Q: What does r2SCAN+U give for the (100) surface of Ni5O8 (C2/m) (ending in Ni over 4 O)?
A: The outward displacement of the outermost Ni atoms relative to the slab centre is -0.41 Å.

Task: estimate the r2SCAN with HSE06 band edges result for Co on Nb's site in baddeleyite-type NbON (P21/c) (remark: further charges may be stable).
Answer: luminescence band width at 300 K for capture of a hole by the defect with charge -2 0.48 eV

Q: What does r2SCAN with HSE06 band edges give for substitutional Ge on the Sb site in half-Heusler PtSbTb (in the growth limit that most favours this defect)?
A: The defect formation energy of the 0 charge state for EF at the valence band edge is 0.54 eV and the defect formation energy of the -1 charge state for EF at the valence band edge is 0.55 eV.

Q: What does DFT-r2SCAN give for a (100)-oriented surface of Cl2O3SiSr2 (I4/m) (top layer a half layer of Sr4O4Cl2, then Si, from the bulk band edges)?
A: The EA is 0.10 eV.

Task: estimate the DFT-r2SCAN result for Cl on Te's site next to a vacancy of Te in zinc-blende CdTe (F-43m) (remark: the host may rearrange around Cl_Te–v_Te(+1); the host may rearrange around Cl_Te–v_Te(-1)).
Answer: ε(-/+) − Ev 1.08 eV

Q: What does r2SCAN+rVV10 with HSE06 band edges give for substitutional N on the S site in AsS2Sb2 (C2/m) (4i site at (0.4, 0, 0.07), under the growth conditions most favorable for the defect)?
A: The defect formation energy of the 0 charge state for EF at the valence band edge is 2.26 eV and the defect formation energy of the -1 charge state for EF at the valence band edge is 2.26 eV.

Q: What does PBE0 give for Si on Hf's site next to interstitial F in monoclinic HfO2 (P21/c) (remark: the host may rearrange around Si_Hf–F_i(0); Si_Hf–F_i can rearrange into a lower defect)?
A: The ε(-/0) − Ev is 1.74 eV.

Q: What does DFT-HSE06 give for a (001)-oriented surface of Ba2O17P6 (P2_1) (top layer a half layer of O, then O, a half layer of P, O, O, a half layer of O and O, from the bulk band edges)?
A: The ionisation energy is 9.54 eV.

Task: estimate the DFT-r2SCAN result for a (10-11)-oriented surface of Ga2La2NiPd3 (P3m1) (top layer Ga, then La and, on the other side, top layer La, then Pd and Pd).
Answer: mean specific surface energy 1.26 J m⁻² and average of the principal surface stresses (mean of both faces, tension positive) 1.1 N/m

Q: What does DFT-r2SCAN give for a (100)-oriented surface of Heusler LuNi2Sn (Fm-3m) (top layer a half layer of Ni, then LuSn)?
A: The directionally averaged tensile surface stress is 0.7 N/m.

Q: What does r2SCAN+rVV10 give for a (100)-oriented surface of S2SnSr (P2_1/c) (top layer S, then Sn and S)?
A: The surface formation energy is 0.51 J m⁻².

Q: What does r2SCAN+rVV10 with HSE06 band edges give for Mg on Al's site in Sr2YAlTe5 (Cmc21) (in the growth that favours it most)?
A: The defect formation energy of the +1 charge state for EF at the valence band edge is 0.66 eV, the defect formation energy of the 0 charge state for EF at the valence band edge is 0.83 eV and the defect formation energy of the -1 charge state for EF at the valence band edge is 1.00 eV.